hydroxylated α-cristobalite SiO₂(101) (single silanols, 4.9 OH/nm²), gain peak (mostly the Si-H stretch of SiH2 bonded to two O; the higher in wavenumber of 2 such) in the infrared difference spectrum (after less before, reacting groups only, field normal to the surface, 20 cm-1 line width) of the step O-SiH2I* + H2O → O-SiH2(OH)* + HI (earlier: SiH2I2 binds at O-H and loses I as HI), 1.6 nm² supercell by r2SCAN+rVV10 (remark: such values missed their lab check in r2SCAN+rVV10; the product may have lower forms) => harmonic normal-mode frequency 2261 1/cm
(2×1) Si(001) with H termination everywhere else, band of the antisymmetric stretch of H bonded to B and Si (mixed with the symmetric stretch of H bonded to B and Si; one mode per cell) at the reacting site after the step B2H6(g) → BH3* + BH3(g) (at the two atoms of one dimer (bare Si and bare Ge)), 2.4 nm² supercell by rev-vdW-DF2 (remark: the product may have lower forms) => harmonic normal-mode frequency 1348 1/cm
monoclinic hafnium oxide in P2₁/c, #14, N_O, charge +2, at a 3-fold site of O, C1 symmetry, local vibrational mode: the only one, mainly a stretch of O-N by PBEsol at r2SCAN's lattice (remark: its lab check passed, but had no case like this) => mode frequency (harmonic) 983 1/cm
β-Si₃N₄(0001) surface terminated with 6.0 NH₂ and 6.0 NH per nm², band of the skeletal bend at CH bonded to two C and Hf (the lower in wavenumber of 2 such; 2 modes per cell) at the reacting site after the step N-H* + HfCp(NMe2)3 → N-Hf(C5H5)(NMe2)2* + HNMe2, 1.5 nm² supercell by DFT-PBEsol (remark: such values missed their lab check in r2SCAN+rVV10; the product may have lower forms) => intensity-weighted band centre (harmonic) 614 1/cm